Computed values

Formula  Space group  System  Theory  Remark  Result
MnNi2In3  P4/mmm  at 4.5 GPa  hybrid DFT (HSE06)  -  computed band gap Eg 0.00 eV
TiPtAl  P63/mmc  -  LAK  -  atomic volume 15.6 Å³/atom
In3Bi6SbAs2  C2/m  -  DFT (LDA)  -  average DOS within approximately ±0.4 eV of the Fermi level 0.559 states/eV per atom
C4H20Cl6Ir2O6  P-1  -  rVV10  doubtful  hole effective mass (harmonic mean over directions) 8.371 m_e